Calculations on Mn substituting for Ru at the Σ7 (321)[-111] symmetric tilt grain boundary in CsCl-type RuAl (1.0 solute atoms per nm²) with PBEsol yield a magnetic moment at the Mn solute site of 2.82 μB.